DFT results

With DFT-r2SCAN, we obtain for HfZnAl4 (space group Cmmm) a width of the photon-energy range with hyperbolic dispersion of 0.00 eV and an avg. Im ε_inter for λ from 800 to 2500 nm of 45.
Calculations on Ca2RhP (space group Amm2) with DFT-r2SCAN yield a C_abs/V of a small sphere in water (400–700 nm) of 18 μm²/μm³ and a C_abs/V of a small sphere in water (700–1350 nm) of 3.5 μm²/μm³.
With DFT-r2SCAN, we obtain for tetragonal Y2MnPdC (space group P4/mmm) an unscreened free-electron (Drude) plasma energy of 3.22 eV, a minimum Drude plasma frequency over polarization directions of 2.76 eV, a lowest bulk plasmon energy of 7.00 eV, a Q_LSP (−ε′/ε″) at 633 nm of 0.09, a percentage of solar radiation absorbed by an opaque slab of 49 % and a light transmittance τ_v of a 10 nm layer of 40 %.
Calculations on monoclinic Cu8AuAl2 (space group C2/m) with DFT-r2SCAN yield an electronic density of states at the Fermi level N(E_F) of 0.29 per eV per atom.
Calculations on Co5RhAl6 (space group Cmmm) with DFT-r2SCAN yield a mean Bader atomic volume of cobalt of 17.6 Å³, a mean Bader atomic volume of rhodium of 22.8 Å³ and a mean Bader atomic volume of aluminum of 5.1 Å³.
Calculations on monoclinic Rb2NbI4Cl2 (space group C2/m) with r2SCAN+rVV10 yield a mean atoms-in-molecules (AIM) charge on Rb of 0.85 e, a mean atoms-in-molecules (AIM) charge on Nb of 1.87 e, a mean atoms-in-molecules (AIM) charge on I of -0.58 e and a mean atoms-in-molecules (AIM) charge on Cl of -0.63 e.
Calculations on Cr3O5 (space group C2/c) with r2SCAN+U yield a B/G ratio of 1.86, a P-wave velocity V_P of 8.61 km s⁻¹, a transverse speed of sound of 4.82 km s⁻¹, a v_m of 5.36 km s⁻¹, a characteristic Debye temperature Θ of 744 K and an amorphous limit of the lattice thermal conductivity of 2.2 W/mK.
Calculations on tetragonal dinickel germanide (space group P4/nmm) with DFT-r2SCAN yield an elastic stiffness constant C11 of 224 GPa, an elastic stiffness constant C12 of 161 GPa, an elastic stiffness constant C13 of 134 GPa, an elastic stiffness constant C33 of 328 GPa, an elastic stiffness constant C44 of 1.5 GPa and an elastic stiffness constant C66 of 78.6 GPa.
Calculations on orthorhombic GdPa2O6 (space group Immm) with DFT-r2SCAN yield an unscreened free-electron (Drude) plasma energy of 1.31 eV, a minimum Drude plasma frequency over polarization directions of 0.85 eV, a lowest bulk plasmon energy of 1.28 eV, an energy width of the transparent range above the plasmon of 3.04 eV, a percentage of solar radiation absorbed by an opaque slab of 83 % and a light transmittance τ_v of a 10 nm layer of 94 %.
Calculations on triclinic In3TaO7 (space group P-1) with DFT-r2SCAN yield a mean Bader atomic volume of indium of 12.0 Å³, a mean Bader atomic volume of tantalum of 8.9 Å³ and a mean Bader atomic volume of oxygen of 13.0 Å³.
With DFT-HSE06, we obtain for monoclinic C12H9ClN4Pt (space group C2/c) a calculated bandgap of 3.5 eV.
With DFT-r2SCAN, we obtain for orthorhombic TlBaO2Br (space group Cmcm) a calculated smallest same-k valence-to-conduction gap with SOC of 2.96 eV.
Calculations on triclinic CeAgI6 (space group P-1) with DFT-HSE06 yield a calculated bandgap of 0.5 eV.
With r2SCAN+U, we obtain for monoclinic Ag3MnO4 (space group C2/c) a shear modulus of 12.3 GPa, an E of 35.0 GPa, a transverse contraction ratio of 0.42, a mass density of 6.44 g/cm³, a bulk modulus under hydrostatic loading of 68.5 GPa and a universal elastic anisotropy (A_U) of 1.6.
Calculations on orthorhombic CaNb2O4 (space group Pbcm) with DFT-r2SCAN yield a B/G ratio of 1.90, a P-wave velocity V_P of 7.20 km s⁻¹, a transverse speed of sound of 4.01 km s⁻¹, a v_m of 4.46 km s⁻¹, a characteristic Debye temperature Θ of 571 K and an amorphous limit of the lattice thermal conductivity of 1.6 W/mK.
Calculations on tetragonal BaZnGa3 (space group I4mm) with DFT-r2SCAN yield a reflectivity at 450 nm of 54 %, a reflectivity at 550 nm of 55 %, a reflectivity at 633 nm of 59 % and a reflectivity at 650 nm of 59 %.
Calculations on tetragonal Ti4MnBe3 (space group P4/mmm) with DFT-r2SCAN yield a mean Bader atomic volume of titanium of 11.3 Å³, a mean Bader atomic volume of manganese of 16.9 Å³ and a mean Bader atomic volume of beryllium of 13.4 Å³.
Calculations on orthorhombic RbBaBr3 (space group Pnma) with r2SCAN+rVV10 yield an energy offset between the first and second valence bands of 0.00 eV.
Calculations on rhombohedral Ra2YbB6O12 (space group R-3) with DFT-r2SCAN yield an enthalpy of formation of -2.9 eV/atom.
With DFT-r2SCAN, we obtain for hexagonal YZr3 (space group P-6m2) a mean atoms-in-molecules (AIM) charge on Y of 0.72 e and a mean atoms-in-molecules (AIM) charge on Zr of -0.16 e.
With DFT-HSE06, we obtain for tetragonal Na2GeTeS4 (space group I-4) a calculated bandgap of 2.7 eV.
Calculations on monoclinic C10H8N4O14SYb2 (space group C2/c) with DFT-HSE06 yield a calculated bandgap of 3.9 eV.
With DFT-r2SCAN, we obtain for monoclinic Cm(IO3)3 (space group P21/c) an enthalpy of formation of -1.0 eV/atom.
Calculations on monoclinic Ca3Al2Si4 (space group C2/m) with DFT-r2SCAN yield a reflectivity at 450 nm of 49 %, a reflectivity at 550 nm of 49 %, a reflectivity at 633 nm of 50 % and a reflectivity at 650 nm of 49 %.